Eu2SeF2 in P-3m1 was studied in r2SCAN+U, with Eu²⁺ and U = 5 eV, where its bottom of the unoccupied 4f states (r2SCAN+U) equals 11.3 eV and its position of the highest occupied 4f level (r2SCAN+U) equals 0.8 eV.

Within r2SCAN+U, with Eu²⁺ and U = 5 eV, EuIrAl2 in Cmcm is found to have a bottom of the unoccupied 4f states (r2SCAN+U) of 8.9 eV and a position of the highest occupied 4f level (r2SCAN+U) of -1.3 eV.

orthorhombic Eu2PO3N in Cmc21, orthorhombic was studied in r2SCAN+U, with Eu²⁺ and U = 5 eV, where its bottom of the unoccupied 4f states (r2SCAN+U) equals 11.4 eV and its position of the highest occupied 4f level (r2SCAN+U) equals 1.3 eV.

rock-salt europium selenide in Fm-3m, cubic was studied in r2SCAN+U, with Eu²⁺ and U = 5 eV, where its bottom of the unoccupied 4f states (r2SCAN+U) equals 9.6 eV and its position of the highest occupied 4f level (r2SCAN+U) equals -0.7 eV.